Computed values

| crystal | functional | log10 electron carrier concentration (cm^-3) | log₁₀ of the total cation-vacancy density in cm⁻³, isolated plus complexed | donor supersaturation [eV] |
|---|---|---|---|---|
| AlGaN of 40% aluminum composition grown at 1300 °C and Δμ(N) = −1 eV with 10^17.9 silicon atoms per cm³ | VASP (PBEsol, Makov-Payne) | 17.73 | 3.887 | -1.45 |